DFT results

| formula | symmetry | system | method | remark | result |
|---|---|---|---|---|---|
| Fe5MnP | P4/mmm | - | DFT-PBEsol | doubtful | lowest zone-centre optic mode frequency (negative when imaginary) 165.6 cm^-1 |
| MnRuPdAl | F-43m | on the lattice of MnRuNiAl | DFT-PBEsol | - | mean nearest-neighbor separation 2.526 Å; average Pd-site bond length (8 nearest neighbors) 2.526 Å |
| Sr2Y2AgAuSe6 | Amm2 | - | DFT-HSE06 | - | computed lowest direct bandgap 2.361 eV |
| chalcopyrite copper aluminum diselenide | - | - | MACE-MPA-0 (machine-learned potential) | - | formation energy from the elements -0.64 eV per atom |
| ordered Si0.5Ge0.1Sn0.4 | I-4m2 | 2 GPa | DFT-PBEsol | without LO-TO splitting | highest Γ-point phonon frequency 371 cm^-1 |
| Sn3In7 | C2/m | - | DFT-HSE06 | - | average volume per atom 27.0 Å^3/atom |
| AlW2Zr3C2 | P3m1 | - | DFT-PBEsol | - | electronic density of states near the Fermi level (within about 0.2 eV) 0.740 states/eV per atom |
| Mn3VNb2 | P4/mmm | (110) plane strained biaxially by +2% | DFT-PBEsol | - | average volume per atom 13.3 Å^3/atom |
| Sc4Lu | I4/mmm | - | PBEsol+U | - | electronic density of states near the Fermi level (within about 0.4 eV) 1.718 states/eV per atom |
| Sc3Pd2Ag | P4/mmm | - | DFT-PBEsol | - | average volume per atom 18.1 Å^3/atom |
| WSnBaO6 | P312 | same cell size and shape as SrSnWO6 | r²SCAN+D3(BJ)-ATM | - | ε(0) 14.6 |
| Cu7Ag | P4/mmm | - | DFT-PBEsol | - | lowest zone-centre optic mode frequency (negative when imaginary) 66.93 cm^-1 |